First-principles data

| compound | symmetry | method | remark | formation energy per atom [eV per atom] |
|---|---|---|---|---|
| RuHf2Si2 | #12 | optB88-vdW | doubtful: it includes the strain energy of another functional's geometry | -0.78 |
| AgCu15Al4 | P4/mmm | r²SCAN+D4 | - | -0.13 |